DFT results

Within LDA, a free-standing 2D crystal of SbScSe$_2$Te is found to have a calculated bandgap of 1.30 eV.
Within PBE+D3(BJ), Ag$_3$AuCs$_4$O$_4$ (#42) is found to have a mixing energy relative to CsAuO and CsAgO in the I4/mmm structure of -4.144 meV per atom.
A (11$\bar{2}$0) slab of AsGa$_2$InSb$_2$ (#156) (4.3 Å film) was studied in PBE+D4, where its electron affinity χ equals 3.65 eV.
A (11$\bar{2}$0) slab of WZ InP (6.2 Å film) was studied in CHGNet 0.3.0+D3(BJ) (machine-learned potential), where its specific surface energy equals 0.41 J m-2. Measurements on InP (F-43m) find a surface energy of 0.86 J/m² ((110) face, fracture surface energy).
A (001) slab of rock-salt NZr (9.2 Å film) was studied in PBE, where its electron work function equals 2.11 eV. In the lab, NZr (Fm-3m) shows a work function of 3.9 eV.
A (10$\bar{1}$0) slab of wurtzite InN (#186) (15.3 Å film) was studied in HSE06, where its ionization energy equals 5.68 eV.
Within HSE06, a free-standing 2D crystal of Te$_2$W is found to have an electron affinity χ of 3.30 eV.
Within PBE, a (100) slab of B$_2$CoFe (#31) (9.0 Å film) is found to have a net magnetic moment μ of 0.30 μB per atom.
Within LDA, a neutral N vacancy in Nb2CN (R-3m) (28-atom cell) is found to have an average outward displacement of the defect's nearest neighbors of 0.031 Å and a maximum displacement of a host atom from its unrelaxed position of 0.067 Å.
A tin dopant on a silicon site (site 2 of 2) in coesite (O$_2$Si) (1 in 8) was studied in PBE, where its a-axis lattice constant equals 7.477 Å, its b-axis length equals 12.87 Å, its c lattice constant equals 7.401 Å, its average distance from the dopant site to its 4 nearest neighbors equals 1.939 Å and its volume change per atom equals 6.705 %.
AlAs$_3$GaIn (#44) was studied in PET-OMat-S (machine-learned potential), where its E$_f$ equals -0.33 eV atom⁻¹.
Within revPBE, B$_8$Fe$_4$Ni$_3$Pd (#8) is found to have an average volume per atom of 8.3 Å³/atom.
A (001) slab of diamond cubic Si (#227) (8.2 Å film, hydrogen-capped) was studied in PBEsol, where its ionization energy equals 5.13 eV.
Within SCAN, ordered In$_{0.75}$Al$_{0.25}$Sb$_{0.75}$As$_{0.25}$ (#47) is found to have a density of electronic states g(E) within roughly 0.4 eV on either side of the Fermi level of 0.481 states/eV per atom.
A (11$\bar{2}$0) slab of wurtzite CSi (6.2 Å film, hydrogen-capped) was studied in WC, where its ionization energy equals 5.29 eV.
Within PBE+D3, the neutral tellurium vacancy (site 5 of 6) in a sheet of Bi$_3$SbTe$_6$ (20-atom cell) (remark: doubtful) is found to have an electron affinity χ of 4.31 eV.
The (100) surface of Ni3Fe (I4/mmm) (5.3 Å film) was studied in PBE, where its net magnetic moment μ equals 1.23 μB per atom.
HfWO5 (Pmc21) was studied in HSE06@PBE, where its calculated largest gap near E$_F$ equals 3.933 eV and its calculated E$_{gap}$ (HOMO-LUMO) equals 3.933 eV.
A (110) slab of FeMnV$_2$ (#123) (8.0 Å film) was studied in PET-OMat-S (machine-learned potential), where its specific surface energy equals 2.67 J m-2.
An indium dopant on a tin site in ordered SnSe$_{0.5}$Te$_{0.5}$ (#166) (1 in 14) was studied in PET-OMat-S (machine-learned potential), where its substitutional energy equals -0.05 eV.
fcc Cu was studied in PBEsol, where its density of electronic states g(E) within roughly 0.4 eV on either side of the Fermi level equals 0.291 states/eV per atom.
Within PBEsol, the neutral aluminum vacancy (site 2 of 3) in Al$_3$As$_2$P (#9) (36-atom cell, from the pure elements) is found to have a defect formation enthalpy ΔH$_f$ of 4.33 eV.
Within WC, Al$_6$Ni$_3$PtRu$_2$ (#8) (remark: doubtful: it includes the strain energy of another functional's geometry) is found to have a mixing energy relative to RuNi$_2$Al$_3$ and RuPt$_2$Al$_3$ in the Cmmm structure of 5.435 meV per atom.
Within PBE, a bismuth dopant on a cadmium site (site 3 of 3) in ordered Cd$_{0.6}$Hg$_{0.4}$Te (#8) (1 in 9) (remark: doubtful) is found to have a total magnetic moment per cell of 0.287 μB and a maximum site-projected spin moment of 0.040 μB.